When EuNiGe [P2_1/c, #14] is calculated with DFT (r2SCAN), the bulk modulus B0 is 62 GPa.
When Fe2ZnGaAl4 [Cmmm] is calculated with DFT (r2SCAN), the volume is 15.4 Å^3/atom.
We ran DFT (r2SCAN) on HgOs3O9 [P6/mmm, #191] and found that its magnetic moment per atom is 0.00 Bohr magnetons per atom.
When MoBr2F [Pmmn, #59] is calculated with r2SCAN+rVV10, the ΔEf is -1.28 eV atom⁻¹.
We ran DFT (r2SCAN) on Fe(OH)2F [Cc, #9] and found that its volume is 8.9 Å^3/atom.
When K2PdBrF3 [Amm2] is calculated with GW (G0W0@HSE06), the theoretical band gap Eg is 4.74 eV.
We ran r2SCANh on Rb2BiTaO6 [Fm-3m] and found that its magnetic moment per atom is 0.00 Bohr magnetons per atom.
We ran DFT (r2SCAN) on Li3RuRh [R3m, #160] (remark: the magnetic order is undecided) and found that its maximum magnetic moment on an individual atom is 0.78 Bohr magnetons, its saturation magnetic polarisation Js is 0.08 T, its absolute value of the spin polarization at EF is 19 % and its energetic preference for ferromagnetism over the lowest-lying alternative ordering is 1 meV per magnetic atom.